Computed values

CH3CCH2(a) → CH3(a) + CH2C(a), TiN(100), N/Ti termination / r²SCAN+rVV10//rev-vdW-DF2 (remark: the same calculation in rev-vdW-DF2 missed its lab check) / activation barrier relative to the adsorbed reactant: 1.46 eV